Simulation summary

Calculations on a Ga atom (neighbours O at 1.82, 1.82, 1.84 and 1.93 Å; nearest metal Ga at 3.27 Å; 2.44 Å from the defect) at interstitial H (charge +1; as a hydroxyl; nearest metals Ga at 2.4 Å, Ga at 2.7 Å, Ga at 2.7 Å, Ga at 3.4 Å and In at 3.5 Å) in amorphous In-Ga-Zn-O (In:Ga:Zn = 2:3:1) with r²SCAN ΔSCF (remark: not checked against measurements; a learned potential made the glass; without the cell's charged background, about 0.2 eV higher per unit of positive charge) yield a Ga 2p chemical shift in binding energy, referenced to the average of all Ga sites in the defect-free film of 0.22 eV.
With LAK ΔSCF on r²SCAN geometries, we obtain for a Ga atom (with a share of the trapped electrons; neighbours O at 1.86, 1.91 and 1.93 Å; nearest metal Ga at 2.54 Å; 3.04 Å from the defect) at interstitial H (charge -1; as a hydroxyl; nearest metals Ga at 2.3 Å, Ga at 2.3 Å, Zn at 3.0 Å, Ga at 3.0 Å and Ga at 3.1 Å) in Ga-Zn-O in the amorphous phase (Ga:Zn at. ratio 5:1) (remark: not checked against measurements; a learned potential made the glass; the structure isn't a minimum in HSE06; metals trap two of the electrons; without the cell's charged background, about 0.2 eV higher per unit of positive charge) a Ga 2p chemical shift in binding energy, referenced to the average of all Ga sites in the defect-free film of -0.52 eV.
Calculations on a Ga atom (neighbours O at 1.83, 1.85, 1.88 and 1.91 Å; nearest metal Ga at 2.90 Å; 1.93 Å from the defect) at an O vacancy (charge +2; the missing O was bonded to 2 Ga and 1 Zn; nearest metals Zn at 1.9 Å, Ga at 1.9 Å, Ga at 3.0 Å, Zn at 3.3 Å and Ga at 3.5 Å) in amorphous Ga-Zn oxide (Ga:Zn = 2:1) with HSE06 ΔSCF on r²SCAN geometries (remark: not checked against measurements; a learned potential made the glass; without the cell's charged background, about 0.2 eV higher per unit of positive charge) yield a Ga 2p chemical shift in binding energy, referenced to the average of all Ga sites in the defect-free film of 0.90 eV.
Calculations on a Ga atom (with a share of the trapped electrons; neighbours O at 1.90, 1.91 and 1.92 Å; nearest metal In at 2.68 Å; 2.62 Å from the defect) at an O vacancy holding one H (charge -1; as H on metal; the missing O was bonded to 3 Ga; nearest metals Ga at 2.0 Å, Ga at 2.0 Å, Ga at 2.6 Å, In at 3.2 Å and Ga at 3.3 Å) in amorphous In-Ga oxide (In:Ga = 1:2) with LAK ΔSCF on r²SCAN geometries (remark: not checked against measurements; a learned potential made the glass; metals trap two of the electrons, and in HSE06 such forms are almost never as stable as charge +1; without the cell's charged background, about 0.2 eV higher per unit of positive charge) yield a Ga 2p chemical shift in binding energy, referenced to the average of all Ga sites in the defect-free film of -0.87 eV.
With LAK ΔSCF on r²SCAN geometries, we obtain for a Ga atom (with a share of the trapped electrons; neighbours O at 1.89, 1.90 and 2.03 Å; nearest metal In at 2.62 Å; 2.48 Å from the defect) at interstitial H (charge -1; as a hydroxyl; nearest metals Ga at 2.5 Å, Ga at 2.5 Å, Ga at 2.6 Å, Ga at 2.6 Å and Ga at 3.0 Å) in In-Ga-O in the amorphous phase (In:Ga at. ratio 1:5) (remark: not checked against measurements; a learned potential made the glass; metals trap two of the electrons, and in HSE06 such forms are almost never as stable as charge +1; without the cell's charged background, about 0.2 eV higher per unit of positive charge) a Ga 2p chemical shift in binding energy, referenced to the average of all Ga sites in the defect-free film of -0.61 eV.
Calculations on a Ga atom (bonded to 3 N at 1.89 Å; 4.4 Å from the defect's centre; 1.0 Å into the Al0.25Ga0.75N from the interface at the metal face (0001) of Al0.25Ga0.75N) at interstitial H (charge +1; 1.8 Å into the amorphous Si3N4 from the interface at the metal face (0001) of Al0.25Ga0.75N) in a stack of Al0.25Ga0.75N/Si3N4 heterostructure formed on the polar surfaces of Al0.25Ga0.75N with PBEsol ΔSCF on HSE06 geometries (remark: atoms' shifts narrowly missed their lab check; one small model of the interface; includes a wider rearrangement of the stack; a bond of the stack has broken) yield a Ga 2p BE shift (reference: mean line position inside defect-free Al0.25Ga0.75N) of 1.02 eV, an initial-state component of the Ga 2p binding-energy shift, referenced to the average peak position inside the pristine Al0.25Ga0.75N of 1.08 eV and a final-state contribution to the Ga 2p binding-energy shift relative to the mean line inside defect-free Al0.25Ga0.75N of -0.06 eV.
Calculations on a Ga atom (with a share of the trapped electrons; neighbours O at 1.89, 1.89 and 2.01 Å; nearest metal Ga at 2.53 Å; 1.37 Å from the defect) at an O vacancy (charge 0; the missing O was bonded to 3 Ga; nearest metals Ga at 1.4 Å, Ga at 1.5 Å, Ga at 2.3 Å, Ga at 3.3 Å and Ga at 3.3 Å) in amorphous Ga2O3 with r²SCAN ΔSCF (remark: not checked against measurements; a learned potential made the glass) yield a Ga 2p chemical shift in binding energy, referenced to the average of all Ga sites in the defect-free film of -0.17 eV.
Calculations on a Ga atom (bonded to 3 O at 1.77 to 1.95 Å and 1 N at 1.95 Å; 2.4 Å from the defect's centre; 1.2 Å into the amorphous SiO2 from the interface at the N face (000-1) of GaN) at interstitial H (charge +1; 3.4 Å into the amorphous SiO2 from the interface at the N face (000-1) of GaN) in a stack of GaN/SiO2 heterostructure formed on the polar surfaces of GaN with PBEsol ΔSCF on HSE06 geometries (remark: atoms' shifts narrowly missed their lab check; one small model of the interface; includes this model's interface dipole) yield a Ga 2p BE shift (reference: mean line position inside defect-free GaN) of 1.12 eV, an initial-state component of the Ga 2p binding-energy shift, referenced to the average peak position inside the pristine GaN of 0.41 eV and a final-state contribution to the Ga 2p binding-energy shift relative to the mean line inside defect-free GaN of 0.71 eV.
Calculations on the nearest metal to an H on metal at interstitial H (charge -1) in amorphous In-Ga-Zn-O (In:Ga:Zn = 1:3:6) with r²SCAN ΔSCF (remark: not checked against measurements; a learned potential made the glass; without the cell's charged background, about 0.2 eV higher per unit of positive charge; some sites include a lasting rearrangement of the glass; most sites probably have a lower form) yield a site-averaged Ga 2p CLS (8 Ga sites, site BE minus mean Ga BE in the defect-free film) of -0.21 eV, a Ga 2p XPS binding-energy shift from the element's average in the defect-free film (lowest of 8 sites occupied by Ga) of -0.49 eV, a Ga 2p BE shift vs. the defect-free film's Ga mean (highest of 8 sites occupied by Ga) of 0.19 eV, a site-averaged Zn 2p CLS (23 Zn sites, site BE minus mean Zn BE in the defect-free film) of 0.11 eV, a Zn 2p XPS binding-energy shift from the element's average in the defect-free film (lowest of 23 sites occupied by Zn) of -0.30 eV and a Zn 2p BE shift vs. the defect-free film's Zn mean (highest of 23 sites occupied by Zn) of 0.74 eV.
With r²SCAN ΔSCF, we obtain for a Ga atom (neighbours O at 1.86, 1.87, 1.87 and 1.92 Å; nearest metal Zn at 2.83 Å) in Ga-Zn-O in the amorphous phase (Ga:Zn at. ratio 1:2) (melt-quench model no. 4, without defects) (remark: not checked against measurements; a learned potential made the glass) a Ga 2p chemical shift in binding energy, referenced to the average of all Ga sites in the defect-free film of 0.47 eV.
Calculations on a Ga atom (with a share of the trapped electrons; neighbours O at 1.90, 1.98 and 1.98 Å; nearest metal Zn at 2.42 Å; 1.75 Å from the defect) at an O vacancy with one H 2.2 Å away (charge -1; as H on metal; the missing O was bonded to 1 In, 1 Ga and 2 Zn; the metals nearest to the vacant site are Ga at 1.7 Å, Zn at 1.8 Å, Zn at 2.3 Å, In at 2.4 Å and Zn at 2.9 Å) in a-InGaZnO4 model prepared by cooling at 3 K/ps with r²SCAN ΔSCF (remark: not checked against measurements; a learned potential made the glass; metals trap two of the electrons, and in HSE06 such forms are almost never as stable as charge +1; without the cell's charged background, about 0.2 eV higher per unit of positive charge) yield a Ga 2p chemical shift in binding energy, referenced to the average of all Ga sites in the defect-free film of -0.33 eV.
With HSE06 ΔSCF on r²SCAN geometries, we obtain for a Ga substitutional on Al paired with a S substitutional on N (GaAl–SN) in AlN (aluminum nitride) (charge +1, atom: Ga with 3 N at 1.90 to 1.91 Å and 1 S at 2.23 Å, part of the defect) (remark: such values missed their lab check, which had only other elements) a Ga 2p core-level binding energy shift relative to substitutional Ga on the Al site in charge state 0 of 0.77 eV.